Calculated properties

HSEsol run on CuAuSn(110) surface in F-43m, no. 216, slab thickness = 6.4 Å (remark: doubtful) finished: work function φ = 4.51 eV
DFT-r2SCAN run on Pt3AgCu8(001) surface in C2/m, no. 12, slab thickness = 12.8 Å (remark: doubtful: the cells may differ in a second way, such as a distortion that only some of them made, so their differences needn't come from the stated change) finished: work function φ = 4.83 eV